First-principles data

At the r²SCAN level, Si3N4 [P63/m] (β-Si3N4-type structure, in biaxial tension in (10-10), equal strains in the plane, free along its normal) shows an effective elastic constant of the slowest sound wave at a biaxial strain of 13% of 53.1 GPa.

According to ωB97M-V//ωB97X-D3(BJ), gaseous CF2CFCF2CF2 (remark: not checked against measurements) has an IP_ad of 8.59 eV.